Calculated properties

| compound | case | method | remark | electronic dielectric constant along a | high-frequency dielectric constant along b | ε^∞_cc |
|---|---|---|---|---|---|---|
| rutile TiO2 | (001) film at +0.5% biaxial strain, space group I212121, the ideal rutile cell's axes a ≤ b | PBEsol on r²SCAN+rVV10 geometries | this method missed its lab check; its symmetry isn't settled | 7.32 | 7.32 | 8.87 |